DFT results

Within r²SCAN, ZrK2Ge2O7 (space group C2/c, #15) is found to have a maximum zone-center phonon frequency without the nonanalytic correction of 884 cm⁻¹, a fraction of the full-spectrum IR intensity in the strongest line between 770 and 1250 cm⁻¹ of 2 %, an IR intensity of the strongest mode between 770 and 1250 cm⁻¹ of 192 km/mol per formula unit, a total IR intensity per unit volume between 770 and 1250 cm⁻¹ of 1.18 km/mol per Å³ and a position of the strongest infrared absorption line in the range 770 to 1250 cm⁻¹ of 858 cm⁻¹. Ta2Bi2CaO9 (space group I4/mmm, #139) was studied in HSE, where its computed Eg equals 3.64 eV. Ni2NaO3 (space group P-3m1, #164) was studied in r²SCAN (remark: the magnetic order is undecided), where its largest atomic magnetic moment equals 1.29 μB, its net magnetization equals 0.61 T, its Fermi-level spin polarization magnitude equals 100 % and its E(lowest non-FM order) − E(FM) equals 0.0 meV per magnetic atom. CuNi3O4 (space group Cmmm) was studied in r2SCAN+U, at 300 K with vibrations, where its finite-temperature volume V at 300 K (r²SCAN+U, vibrations included) equals 9.40 Å³/atom. Within HSEsol, of the electrons alone, at long wavelengths, MgLi2GeTe4 (space group I-4, #82) is found to have a Δn of 0.090 and a real part of the refractive index of 2.431. kesterite Ag2ZnGeS4 (space group I-4) was studied in AMSET without the carriers' screening of phonons (r2SCAN's bands fitted to HSE06's, with spin-orbit coupling), where its polar optical phonon (POP) fraction of intrinsic hole scattering at 900 K equals 86 %, its best-to-worst-axis S²σ ratio at 900 K from AMSET, at the hole concentration that maximises the best-axis S²σ equals 1.6, its maximum p-type power factor along the best axis at 900 K from AMSET equals 12.4 μW/(cm K²), its p-type conductivity at p = 10¹⁹ cm⁻³ and 900 K (AMSET) equals 4 S/cm and its hole drift mobility μ computed using AMSET at a carrier density of 10¹⁹ cm⁻³ and 900 K equals 2 cm2/V·s. ZnWTi (space group P4/nmm, #129) was studied in r²SCAN, where its cell volume per atom equals 15.7 Å³/atom. The (100) surface of Ba2Ag2Sn (space group C2/c) was studied in r2SCAN+rVV10, where its electron work function equals 2.09 eV. WTbC2 (space group Pnma, #62) was studied in r2SCAN, from the optical spectrum, where its intraband plasma frequency equals 3.20 eV. Within r2SCAN+U, MoSc2O6 (space group P4_2/mnm, #136) is found to have a modulus of rigidity (G) of 90 GPa and a Young's modulus of 234 GPa. Within HSE, SnY2Te4 (space group C2/m, #12) is found to have a computed minimum vertical gap between the valence and conduction bands of 1.41 eV. Mo2WO6 (space group P4_2/mnm, #136) was studied in HSE06, on the structure from r2SCANh, where its high-frequency dielectric constant (HSE06) equals 8.70.